DFT results

A fluorine dopant on a carbon site in 4H-silicon carbide (No. 186) (4H polytype, hexagonal (h) C site, neutral, 1 unpaired electron, F relaxed off the site, 1e20 defects/cm³, averaged over directions) was studied in PBEsol (partly with r²SCAN force constants) + T-matrix and Boltzmann transport (remark: the same calculation in r2SCAN missed its lab check; leaves out scattering by the defect's spin or reorientation; may not be converged in the phonon mesh; from a small supercell, whose images affect the defect strongly; rough, as an atom is too loosely held to be harmonic), where its κ_L at 200 K equals 192 W m-1 K-1, its κ_L at 400 K equals 101 W m-1 K-1 and its κ_L at 600 K equals 72.8 W m-1 K-1. Within PBEsol (partly with r²SCAN force constants) + T-matrix and Boltzmann transport, F on As's site in zinc-blende GaAs (F-43m) (neutral, F relaxed off the site, like an interstitial beside a vacancy, 1e20 defects/cm³) (remark: the same calculation in r2SCAN missed its lab check) is found to have a κ_L at 200 K of 22.4 W m-1 K-1, a κ_L at 400 K of 13.6 W m-1 K-1 and a κ_L at 600 K of 9.84 W m-1 K-1. Within HSE06 (partly with r²SCAN force constants) + T-matrix and Boltzmann transport, a copper dopant on an aluminum site in cubic aluminum arsenide (-2 charge state, 1 × 10²⁰ defects per cm³, excluding phonon scattering by free carriers) (remark: the same calculation in r2SCAN missed its lab check on dopants that give free carriers; the defect's scattering is probably a little low) is found to have a κ_L at 200 K of 57.6 W m-1 K-1, a κ_L at 400 K of 32.6 W m-1 K-1 and a κ_L at 600 K of 23.4 W m-1 K-1. Within HSE06 (partly with r²SCAN force constants) + T-matrix and Boltzmann transport, a hafnium dopant on a gallium site in monoclinic gallium oxide (direction-averaged, octahedral Ga position, defect charge +1, N_defect = 1 x 10^20 cm^-3, carrier scattering of phonons omitted) (remark: the same calculation in r2SCAN missed its lab check on dopants that give free carriers; the defect's scattering is probably a little low) is found to have a κ_L at 200 K of 20.1 W m-1 K-1, a κ_L at 400 K of 9.97 W m-1 K-1 and a κ_L at 600 K of 6.80 W m-1 K-1. Within PBEsol (partly with r²SCAN force constants) + T-matrix and Boltzmann transport, Hf on In's site in zinc-blende InAs (F-43m) (charge +1, no free-carrier scattering, 1e20 defects/cm³) (remark: the same calculation in r2SCAN missed its lab check on dopants that give free carriers; the defect's scattering is probably a little low; the host's gap nearly or wholly closes in this functional) is found to have a κ_L at 200 K of 17.9 W m-1 K-1, a κ_L at 400 K of 9.69 W m-1 K-1 and a κ_L at 600 K of 6.47 W m-1 K-1. A tin dopant on a magnesium site in rock-salt magnesium oxide (+2 charge state, 1 × 10²⁰ defects per cm³, excluding phonon scattering by free carriers) was studied in PBEsol (partly with r²SCAN force constants) + T-matrix and Boltzmann transport (remark: the same calculation in r2SCAN missed its lab check on dopants that give free carriers; the defect's scattering is probably a little low), where its κ_L at 200 K equals 53.5 W m-1 K-1, its κ_L at 400 K equals 29.9 W m-1 K-1 and its κ_L at 600 K equals 20.1 W m-1 K-1. Within PBEsol (partly with r²SCAN force constants) + T-matrix and Boltzmann transport, oxygen in an interstitial position in BN (boron nitride) (No. 216) (-2 charge state, 1 × 10²⁰ defects per cm³, excluding phonon scattering by free carriers) (remark: the same calculation in r2SCAN missed its lab check on dopants that give free carriers; the defect's scattering is probably a little low) is found to have a κ_L at 200 K of 589 W m-1 K-1, a κ_L at 400 K of 243 W m-1 K-1 and a κ_L at 600 K of 196 W m-1 K-1. A substitutional magnesium dopant in alpha-germanium (-2 charge state, 1 × 10²⁰ defects per cm³, excluding phonon scattering by free carriers) was studied in r²SCAN + T-matrix and Boltzmann transport (remark: this method missed its lab check on dopants that give free carriers), where its κ_L at 200 K equals 49.3 W m-1 K-1, its κ_L at 400 K equals 28.2 W m-1 K-1 and its κ_L at 600 K equals 19.9 W m-1 K-1. Oxygen in an interstitial position in zinc-blende gallium phosphide (No. 216) (-2 charge state, 1 × 10²⁰ defects per cm³, excluding phonon scattering by free carriers) was studied in r²SCAN + T-matrix and Boltzmann transport (remark: this method missed its lab check on dopants that give free carriers; the defect's scattering is probably a little low), where its κ_L at 200 K equals 56.6 W m-1 K-1, its κ_L at 400 K equals 31.3 W m-1 K-1 and its κ_L at 600 K equals 22.5 W m-1 K-1. Within r²SCAN + T-matrix and Boltzmann transport, a tungsten dopant on an aluminum site in 2H-aluminum nitride (charge state +3, free-carrier scattering neglected, defect concentration 1 × 10²⁰ cm⁻³, directionally averaged) (remark: this method missed its lab check on dopants that give free carriers; the defect's scattering is probably a little low) is found to have a κ_L at 200 K of 112 W m-1 K-1, a κ_L at 400 K of 74.7 W m-1 K-1 and a κ_L at 600 K of 58.2 W m-1 K-1. A substitutional nitrogen dopant in diamond cubic silicon (1E20 defects/cm3 of charge -1, N relaxes away from the ideal site, phonon scattering by carriers not included) was studied in PBEsol (partly with r²SCAN force constants) + T-matrix and Boltzmann transport (remark: the same calculation in r2SCAN missed its lab check on dopants that give free carriers; from a small supercell, whose images affect the defect strongly; sensitive to a small gap between the defect's levels), where its κ_L at 200 K equals 72.8 W m-1 K-1, its κ_L at 400 K equals 41.7 W m-1 K-1 and its κ_L at 600 K equals 30.2 W m-1 K-1. Within r²SCAN + T-matrix and Boltzmann transport, a gallium dopant on an indium site in c-indium oxide (In position of site symmetry S6, defect charge +2, defect density 1E20/cm³, electron-phonon scattering not included) (remark: this method missed its lab check on dopants that give free carriers; the defect's scattering is probably a little low; rough, as an atom is too loosely held to be harmonic) is found to have a κ_L at 200 K of 13.2 W m-1 K-1, a κ_L at 400 K of 7.23 W m-1 K-1 and a κ_L at 600 K of 5.23 W m-1 K-1. Within r²SCAN + T-matrix and Boltzmann transport, a hydrogen dopant on an antimony site in zinc-blende gallium antimonide (1×10²⁰ cm⁻³ defects in the -2 charge state, H displaced on relaxation into an interstitial–vacancy-like pair, without phonon–carrier scattering) (remark: this method missed its lab check on dopants that give free carriers; the defect's scattering is probably a little low; rough, as an atom is too loosely held to be harmonic) is found to have a κ_L at 200 K of 10.7 W m-1 K-1, a κ_L at 400 K of 7.18 W m-1 K-1 and a κ_L at 600 K of 5.54 W m-1 K-1. Within PBEsol (partly with r²SCAN force constants) + T-matrix and Boltzmann transport, a vacancy on N's site in wurtzite InN (P63mc) (charge +3, no free-carrier scattering, 1e20 defects/cm³, averaged over directions) (remark: the same calculation in r2SCAN missed its lab check on dopants that give free carriers; the defect's scattering is probably a little low; the host's gap nearly or wholly closes in this functional; a lower structure may have been missed; this charge state may not be the stable one) is found to have a κ_L at 200 K of 49.9 W m-1 K-1, a κ_L at 400 K of 31.1 W m-1 K-1 and a κ_L at 600 K of 23.1 W m-1 K-1. Pb on Al's site in alpha-Al2O3 (R-3c) (charge +1, no free-carrier scattering, 1e20 defects/cm³, averaged over directions) was studied in r²SCAN + T-matrix and Boltzmann transport (remark: this method missed its lab check on dopants that give free carriers; the defect's scattering is probably a little low; may not be converged in the phonon mesh), where its κ_L at 200 K equals 38.2 W m-1 K-1, its κ_L at 400 K equals 19.8 W m-1 K-1 and its κ_L at 600 K equals 13.9 W m-1 K-1. Within HSE06 (partly with r²SCAN force constants) + T-matrix and Boltzmann transport, a substitutional chlorine dopant in C (carbon) (No. 227) (defect conc. 1E20/cm3, q = -1, 2 unpaired e⁻, excl. free-carrier scattering) (remark: the same calculation in r2SCAN missed its lab check on dopants that give free carriers; leaves out scattering by the defect's spin or reorientation; from a small supercell, whose images affect the defect strongly) is found to have a κ_L at 200 K of 1310 W m-1 K-1, a κ_L at 400 K of 502 W m-1 K-1 and a κ_L at 600 K of 414 W m-1 K-1. Within PBEsol (partly with r²SCAN force constants) + T-matrix and Boltzmann transport, a sulfur dopant on a phosphorus site in B3 aluminum phosphide (+1 charge state, 1 × 10²⁰ defects per cm³, excluding phonon scattering by free carriers) (remark: the same calculation in r2SCAN missed its lab check on dopants that give free carriers; the defect's scattering is probably a little low) is found to have a κ_L at 200 K of 137 W m-1 K-1, a κ_L at 400 K of 54.4 W m-1 K-1 and a κ_L at 600 K of 33.1 W m-1 K-1. A phosphorus dopant on an oxygen site in B4 zinc oxide (charge state -1, free-carrier scattering neglected, defect concentration 1 × 10²⁰ cm⁻³, directionally averaged) was studied in PBEsol (partly with r²SCAN force constants) + T-matrix and Boltzmann transport (remark: the same calculation in r2SCAN missed its lab check on dopants that give free carriers; the defect's scattering is probably a little low; the change in the bonds probably reaches beyond the atoms calculated), where its κ_L at 200 K equals 47.7 W m-1 K-1, its κ_L at 400 K equals 23.9 W m-1 K-1 and its κ_L at 600 K equals 15.5 W m-1 K-1. Within PBEsol (partly with r²SCAN force constants) + T-matrix and Boltzmann transport, Sb on Be's site in wurtzite BeO (P63mc) (charge +1, no free-carrier scattering, 1e20 defects/cm³, averaged over directions) (remark: the same calculation in r2SCAN missed its lab check on dopants that give free carriers; the defect's scattering is probably a little low) is found to have a κ_L at 200 K of 120 W m-1 K-1, a κ_L at 400 K of 103 W m-1 K-1 and a κ_L at 600 K of 80.6 W m-1 K-1. A silicon dopant on an antimony site in B3 aluminum antimonide (-1 charge state, 1 × 10²⁰ defects per cm³, excluding phonon scattering by free carriers) was studied in HSE06 (partly with r²SCAN force constants) + T-matrix and Boltzmann transport (remark: the same calculation in r2SCAN missed its lab check on dopants that give free carriers; the defect's scattering is probably a little low), where its κ_L at 200 K equals 48.1 W m-1 K-1, its κ_L at 400 K equals 26.9 W m-1 K-1 and its κ_L at 600 K equals 18.6 W m-1 K-1. A bismuth dopant on a germanium site in zinc-blende GeSi (modeled as ordered, q = +1 defects at 1E20/cm³, no phonon scattering by electrons or holes) was studied in PBEsol (partly with r²SCAN force constants) + T-matrix and Boltzmann transport (remark: the same calculation in r2SCAN missed its lab check on dopants that give free carriers; the real, disordered material conducts heat much less well), where its κ_L at 200 K equals 55.1 W m-1 K-1, its κ_L at 400 K equals 32.8 W m-1 K-1 and its κ_L at 600 K equals 24.2 W m-1 K-1. A fluorine dopant on a phosphorus site in cubic indium phosphide (No. 216) (1E20 defects/cm3 of charge +2, F relaxes away from the ideal site, phonon scattering by carriers not included) was studied in HSE06 (partly with r²SCAN force constants) + T-matrix and Boltzmann transport (remark: the same calculation in r2SCAN missed its lab check on dopants that give free carriers; the defect's scattering is probably a little low; rough, as a distortion around the defect is nearly unstable), where its κ_L at 200 K equals 20.2 W m-1 K-1, its κ_L at 400 K equals 12.8 W m-1 K-1 and its κ_L at 600 K equals 9.51 W m-1 K-1. Magnesium in an interstitial position in cubic boron arsenide (No. 216) (+2 charge state, 1 × 10²⁰ defects per cm³, excluding phonon scattering by free carriers) was studied in PBEsol (partly with r²SCAN force constants) + T-matrix and Boltzmann transport (remark: the same calculation in r2SCAN missed its lab check on dopants that give free carriers; from a small supercell, whose images affect the defect strongly), where its κ_L at 200 K equals 244 W m-1 K-1, its κ_L at 400 K equals 134 W m-1 K-1 and its κ_L at 600 K equals 102 W m-1 K-1. Within HSE06 (partly with r²SCAN force constants) + T-matrix and Boltzmann transport, Fe on In's site in ZnInGaO4 (R3m) (ordered model, neutral, 5 unpaired electrons, 1e20 defects/cm³, averaged over directions) (remark: the same calculation in r2SCAN missed its lab check; leaves out scattering by the defect's spin or reorientation; the real, disordered material conducts heat much less well) is found to have a κ_L at 200 K of 41.2 W m-1 K-1, a κ_L at 400 K of 17.1 W m-1 K-1 and a κ_L at 600 K of 10.8 W m-1 K-1. W on B's site in zinc-blende BP (F-43m) (charge -1, no free-carrier scattering, 1e20 defects/cm³) was studied in HSE06 (partly with r²SCAN force constants) + T-matrix and Boltzmann transport (remark: the same calculation in r2SCAN missed its lab check on dopants that give free carriers; from a small supercell, whose images affect the defect strongly), where its κ_L at 200 K equals 157 W m-1 K-1, its κ_L at 400 K equals 98.1 W m-1 K-1 and its κ_L at 600 K equals 76.5 W m-1 K-1. Within PBEsol (partly with r²SCAN force constants) + T-matrix and Boltzmann transport, a titanium dopant on a hafnium site in monoclinic hafnium oxide (No. 14) (neutral defects, 1 × 10²⁰ cm⁻³, directionally averaged) (remark: the same calculation in r2SCAN missed its lab check; the host's anharmonic force constants fit less well than usual) is found to have a κ_L at 200 K of 19.6 W m-1 K-1, a κ_L at 400 K of 9.07 W m-1 K-1 and a κ_L at 600 K of 6.12 W m-1 K-1.